{"compound": "vanadium diiodide", "space_group": "P-3m1", "method": "DFT-LDA", "hole effective mass mh* harmonically averaged over directions [m₀]": 1.331, "shear modulus (VRH average) [GPa]": 14.11, "VRH-averaged elastic modulus E [GPa]": 35.46, "c11 [GPa]": 70.30, "c12 [GPa]": 19.95, "c13 [GPa]": 11.33}
{"compound": "Cr5B2P", "space_group": "I4/mcm", "method": "GGA-PBE", "magnetization M [μB per atom]": 0.00}
{"compound": "hexagonal tungsten disilicide", "space_group": "P6_422", "method": "PW91", "remark": "doubtful: the gap is so narrow that the bands may be crossed or inverted", "calculated minimum vertical band gap [eV]": 0.630}
{"compound": "Zn2SSe", "space_group": "P-4m2", "method": "HSE06@PBE", "calculated VBM–CBM gap [eV]": 2.73}
{"compound": "SnC", "space_group": "R3m", "method": "GGA-PBE", "electron effective mass [m₀]": 0.07}
{"compound": "zinc-blende boron phosphide", "space_group": "F-43m", "system": "-1.5% biaxial strain in the (111) plane", "method": "GGA-PBEsol", "frequency of the lowest Γ-point optical mode (negative values denote imaginary frequencies) [cm^-1]": 820.2, "direction-averaged optical dielectric constant": 9.339, "long-wavelength index of refraction (isotropic average)": 3.056, "signed birefringence (nε − nω)": 0.030, "measured": "unstrained BP (F-43m): electronic permittivity = 7.8 (300 K), refractive index = 3 (at 632.8 nm, 298 K, Brewster angle)"}
{"compound": "Pb6SnSe7", "space_group": "I4/mmm", "method": "MACE-MPA-0 (machine-learned potential)", "shear modulus (VRH average) [GPa]": 21.51, "VRH-averaged elastic modulus E [GPa]": 55.48, "c11 [GPa]": 71.34, "c12 [GPa]": 43.80, "c13 [GPa]": 16.54, "c33 [GPa]": 99.02}
{"compound": "ordered Hf0.75Zr0.25O2", "space_group": "P-4m2", "method": "CHGNet 0.3.0 (machine-learned potential)", "mean atomic volume [Å^3/atom]": 11.4}